Simulation summary

formula; symmetry; system; functional; remark; result
Si1 Ta1 Zr1; P4/nmm; -; r2SCAN; -; out-of-plane (c-axis) ρλ product 31.02 10⁻¹⁶ Ω m²
LaAu2In2; I4/mmm; -; r2SCAN; -; out-of-plane (c-axis) ρλ product 20.34 10⁻¹⁶ Ω m²
SrMg3Cu2; P6/mmm; on the lattice of SrMg3Ag2; PBEsol; -; out-of-plane (c-axis) ρλ product 9.408 10⁻¹⁶ Ω m²
Ba1 Pt3 Si2; P6/mmm; -; r2SCAN; -; out-of-plane (c-axis) ρλ product 8.437 10⁻¹⁶ Ω m²
BaRuP; P4/nmm; on the lattice of SrRuP; PBEsol; -; out-of-plane (c-axis) ρλ product 14.11 10⁻¹⁶ Ω m²
Ca1 Ga3 Ir1; I4mm; lattice parameters set to CaIrSn3 values; PBEsol; doubtful: a control may not isolate what it is meant to, or may not be quite as described; out-of-plane (c-axis) ρλ product 17.11 10⁻¹⁶ Ω m²
Mo3 Ta2; I4/mmm; lattice parameters set to W2Mo3 values; r2SCAN; -; out-of-plane (c-axis) ρλ product 8.874 10⁻¹⁶ Ω m²
Al1 Ca1 Cu1; P4/nmm; lattice parameters set to CaPtAl values; PBEsol; -; out-of-plane (c-axis) ρλ product 31.46 10⁻¹⁶ Ω m²
Au1 Ca1 Sn1 Zn2; I4mm; -; PBEsol; -; out-of-plane (c-axis) ρλ product 10.87 10⁻¹⁶ Ω m²
Mo3 W2; I4/mmm; -; r2SCAN; -; out-of-plane (c-axis) ρλ product 7.928 10⁻¹⁶ Ω m²
SrPdCd; P-6m2; -; r2SCAN; -; out-of-plane (c-axis) ρλ product 22.54 10⁻¹⁶ Ω m²
Mo1 N1 Ta1; P4/nmm; -; r2SCAN; -; out-of-plane (c-axis) ρλ product 81.67 10⁻¹⁶ Ω m²
MgSc2Ga; P4/mmm; -; r2SCAN; -; out-of-plane (c-axis) ρλ product 11.64 10⁻¹⁶ Ω m²
Ni3CuAl2; P4/mmm; -; r2SCAN; -; out-of-plane (c-axis) ρλ product 10.72 10⁻¹⁶ Ω m²
Ge1 Ta1 Y1; P4/nmm; -; r2SCAN; -; out-of-plane (c-axis) ρλ product 22.53 10⁻¹⁶ Ω m²
Ga1 La2 Ni3; P-6m2; -; PBEsol; -; out-of-plane (c-axis) ρλ product 29.56 10⁻¹⁶ Ω m²
TaAu; P4/mmm; 3 + 3 superlattice; PBEsol; -; out-of-plane (c-axis) ρλ product 22.70 10⁻¹⁶ Ω m²
Cu1 Rh1 Si2 Ti1; I-4m2; -; r2SCAN; -; out-of-plane (c-axis) ρλ product 21.24 10⁻¹⁶ Ω m²
Ni2 P2 Ta1; P-3m1; -; r2SCAN; -; out-of-plane (c-axis) ρλ product 8.558 10⁻¹⁶ Ω m²
Cu1 Pt2; P6_3/mmc; -; PBEsol; -; out-of-plane (c-axis) ρλ product 7.229 10⁻¹⁶ Ω m²
Ge1 Ni2 Sb1; P-6m2; -; PBEsol; -; out-of-plane (c-axis) ρλ product 11.76 10⁻¹⁶ Ω m²
Ag5 Cu1; P-3m1; -; r2SCAN; -; out-of-plane (c-axis) ρλ product 8.857 10⁻¹⁶ Ω m²
Al1 Nb1 Ni2; P4/mmm; -; r2SCAN; -; out-of-plane (c-axis) ρλ product 12.31 10⁻¹⁶ Ω m²
Ag2 In2 Mg1 Sr1; P-3m1; -; PBEsol; -; out-of-plane (c-axis) ρλ product 27.38 10⁻¹⁶ Ω m²
Al1 Pd1 Si2 Sr1; I-4m2; -; r2SCAN; -; out-of-plane (c-axis) ρλ product 25.57 10⁻¹⁶ Ω m²
Cu2 Mg3; P-3m1; lattice parameters set to Mg3Zn2 values; r2SCAN; -; out-of-plane (c-axis) ρλ product 8.281 10⁻¹⁶ Ω m²
Ag1 Ba1 Cu1 Zn1; R3m; -; r2SCAN; -; out-of-plane (c-axis) ρλ product 30.25 10⁻¹⁶ Ω m²
Al4 Cu1 Mo1; R-3m; -; r2SCAN; -; out-of-plane (c-axis) ρλ product 15.51 10⁻¹⁶ Ω m²
LaNiZnGe2; I-4m2; on the lattice of LaPdZnGe2; PBEsol; -; out-of-plane (c-axis) ρλ product 23.58 10⁻¹⁶ Ω m²
Al1 Ba1 Ge2 In1; P3m1; -; PBEsol; -; "out-of-plane (c-axis) ρλ product 112.3 10⁻¹⁶ Ω m²; Hill-averaged Poisson ratio 0.285; polycrystalline longitudinal elastic wave velocity v_l 3.943 km/s; polycrystalline transverse sound velocity 2.162 km/s; θ_D^el 242.2 K"
B2 Ir3 Lu1; P6/mmm; -; PBEsol; -; out-of-plane (c-axis) ρλ product 8.131 10⁻¹⁶ Ω m²
Al1 B4 Ti1; P6/mmm; 1:1 superlattice; r2SCAN; -; out-of-plane (c-axis) ρλ product 9.430 10⁻¹⁶ Ω m²